At the DFT (LDA) level, CuO (P42/mmc) (+4.5% biaxial strain in the (100) plane) shows a near-Fermi-level density of states (DOS, window half-width ≈ 0.2 eV) of 0.561 states/eV per atom and a mean carrier speed at the Fermi energy of 2.974 10⁵ m/s.
At the revPBE level, Te (tellurium) (Pm3̄m, No. 221) (+1.12% [100]/[001] shear strain) shows a near-Fermi-level density of states (DOS, window half-width ≈ 0.2 eV) of 0.538 states/eV per atom and a mean carrier speed at the Fermi energy of 16.12 10⁵ m/s.
According to optB86b-vdW, PdNiGeSi (Pmm2) (at 3 GPa) has a near-Fermi-level density of states (DOS, window half-width ≈ 0.2 eV) of 0.302 states/eV per atom and a mean carrier speed at the Fermi energy of 6.234 10⁵ m/s.
At the DFT-PBE level, RuCo₅ (P2/m, No. 10) (uniaxial [010] strain of -0.5%) shows a near-Fermi-level density of states (DOS, window half-width ≈ 0.2 eV) of 1.403 states/eV per atom, a spin polarization near the Fermi level of -44.60 %, a maximum spin magnetic moment on a single atom of 1.732 μB, a strain energy Es of 0.255 meV per atom and a stress along the uniaxial loading direction (positive for tension) of -1.411 GPa.